Calculated properties

Ag6InGa8 [R-3, #148] by DFT (r2SCAN) => field gradient Vzz (Ag) 2.65 ×10²¹ V/m², field gradient's asymmetry (Ag) 0.73, field gradient Vzz (In) 20.9 ×10²¹ V/m², field gradient's asymmetry (In) 0.00, quadrupole coupling size (In) 390 MHz, highest NQR line (In) 64.9 MHz